Simulation summary

Crystal, Space group, Theory, Cell volume per atom [A^3/atom]
Co₅Rh₄Be₃, #123, DFT (r2SCAN), 11.1
Ba₃RhSe₅, #2, DFT (r2SCAN), 31.3
Cu₁₀W₈O₂₉, #12, hybrid DFT (HSE06), 13.6
Fr₄Sr₃CaBi₄, #111, r2SCAN+rVV10, 48.8